Simulation summary

[r2SCAN+rVV10] bare W(110) surface, reaction Mo(PhEt)2 → C16H19Mo* + H* (by C-H scission; Mo(PhEt)2 = bis(ethylbenzene)molybdenum) at a full inhibitor layer of (dimethylamino)trimethylsilane (bound by SiMe3(NMe2) → SiC5H14N* + ½ H2; 2.0 per nm²), 1.48 nm² cell (remark: an unconfirmed saddle; other bonds change too; the inhibitors move aside, over an unknown barrier): Bader charge of the reacting W atom at the transition state = 0.43 e, Bader charge of the reacting C atom at the transition state = -0.53 e, Bader charge of the reacting H atom at the transition state = -0.20 e